Q: What does r²SCAN+rVV10 give for Ca6LaTe8 (space group Fm-3m)?
A: The average partial charge on calcium by Bader partitioning is 1.47 e, the average partial charge on lanthanum by Bader partitioning is 1.70 e and the average partial charge on tellurium by Bader partitioning is -1.32 e.

Q: What does r²SCAN give for CaRh4In6 intermetallic (space group I-42m)?
A: The average partial charge on calcium by Bader partitioning is 1.41 e, the average partial charge on rhodium by Bader partitioning is -0.91 e and the average partial charge on indium by Bader partitioning is 0.37 e.

Task: estimate the r²SCAN+rVV10 result for the lead bismuth platinum iodide PbBi6PtI12 (space group R-3).
Answer: average partial charge on lead by Bader partitioning 0.99 e, average partial charge on bismuth by Bader partitioning 0.92 e, average partial charge on platinum by Bader partitioning -1.26 e and average partial charge on iodine by Bader partitioning -0.44 e

Q: What does r²SCAN give for Nb12PtGa3 intermetallic (space group Pmmm)?
A: The average partial charge on niobium by Bader partitioning is 0.40 e, the average partial charge on platinum by Bader partitioning is -2.05 e and the average partial charge on gallium by Bader partitioning is -0.90 e.